DFT results

GaP, substitutional Si impurity at the P site (Si_{P}), M_tot = 1 μ_B at q = 0, M_tot = 0 μ_B at q = -1 by DD-r2SCAN + one-dimensional multiphonon theory with HSE06 coupling (remark: from an extrapolated curve; near or past the s-wave limit, so it only shows fast capture; such values missed their lab check badly, and real capture can be far faster) -> direct MPE hole capture cross section at 300 K (initial charge -1) 5.2e-14 cm²
Cd-doped wurtzite ZnO with Cd on 8.33% of cation sites, film orientation (0001), -1% biaxial strain, single quasi-random Zn44Cd4O48 supercell, lowest unconstrained path located for switching 48 formula units by r2SCAN+rVV10 (remark: not checked against measurements) -> polarisation switching barrier 68.5 meV per formula unit